{"formula": "Pd₂BaGeAs", "sg": "I4/mmm", "xc": "DFT-r2SCAN", "volume [Å³/atom]": 21.1}
{"formula": "WAl₂MnO₈", "sg": "Cmmm", "xc": "r²SCAN+U shifted to the HSE06 gap", "refractive index at 589 nm (along a)": 2.51, "refractive index at 589 nm (along b)": 2.23, "refractive index at 589 nm (along c)": 2.49}
{"formula": "Ba3LaAg4", "sg": "Pm", "xc": "DFT-r2SCAN", "mean Bader basin volume (Ba) [Å³]": 32.4, "mean Bader basin volume (La) [Å³]": 30.6, "mean Bader basin volume (Ag) [Å³]": 35.8}
{"formula": "Os₄La₇C₉", "sg": "C2/m", "xc": "DFT-r2SCAN", "formation energy [eV/atom]": -0.40}